Ta<sub>3</sub>SBr<sub>7</sub> (space group Cm), 600 K
functional: r²SCAN+rVV10
intragranular κ<sub>lat</sub> along the a axis (grain size 100 nm): 2.1 W m-1 K-1
intragranular κ<sub>lat</sub> along the b axis (grain size 100 nm): 2.1 W m-1 K-1
phonon thermal conductivity in the c direction inside one 100 nm grain: 1.2 W m-1 K-1

CuMo2SbO8 (space group C2/c), T = 300 K
functional: r²SCAN
intragranular κ<sub>lat</sub> along the a axis (grain size 100 nm): 1.3 W m-1 K-1
intragranular κ<sub>lat</sub> along the b axis (grain size 100 nm): 1.6 W m-1 K-1
phonon thermal conductivity in the c direction inside one 100 nm grain: 2.2 W m-1 K-1